Calculations on cadmium diffusion by exchange with a vacancy in cubic titanium carbide (Fm-3m, cubic) (C sublattice, paired with V_C, rich limits at the elemental references or the onset of spontaneous vacancy formation, other compounds not considered) with optB86b-vdW on r²SCAN geometries (remark: the same calculation in r2SCAN missed its lab check; diffusion in real samples may be far faster) yield an activation energy of diffusion with equilibrium vacancies (Ti-rich) of 3.02 eV and an activation energy of diffusion with equilibrium vacancies (C-rich) of 3.89 eV. Calculations on platinum diffusion by exchange with a vacancy in tetragonal copper dialuminide (I4/mcm, tetragonal) (starting pair Pt_Al–V_Al, lowest pair with Pt at Cu's site, elemental or spontaneous-vacancy rich limits, no competing compounds) with r2SCAN (remark: this method missed its lab check; diffusion in real samples may be far faster) yield an activation energy of diffusion with equilibrium vacancies (Cu-rich) of 1.79 eV and an activation energy of diffusion with equilibrium vacancies (Al-rich) of 2.03 eV. With optB86b-vdW on r²SCAN geometries, we obtain for vanadium diffusion by exchange with a vacancy in orthorhombic molybdenum mononitride (Pnma, orthorhombic) (substituting for Mo, with an Mo vacancy partner, cell setting b < c < a, rich conditions bounded by the elemental phases or by spontaneous vacancy formation, other compounds neglected) (remark: the same calculation in r2SCAN missed its lab check; the perfect host can distort, which makes this less sure; diffusion in real samples may be far faster) an activation energy of diffusion with equilibrium vacancies (Mo-rich) of 3.62 eV and an activation energy of diffusion with equilibrium vacancies (N-rich) of 2.55 eV. Calculations on Fe migration by the vacancy mechanism in IrO2 (P42/mnm) (on Ir's site, paired with a vacancy of Ir, rich limits set by the pure elements or spontaneous vacancies, ignoring other compounds) with PBEsol on r²SCAN geometries (remark: the same calculation in r2SCAN missed its lab check; a saddle isn't fully relaxed; a lower path may be missing; diffusion in real samples may be far faster) yield an activation energy of diffusion with equilibrium vacancies (Ir-rich) of 6.96 eV and an activation energy of diffusion with equilibrium vacancies (O-rich) of 4.31 eV.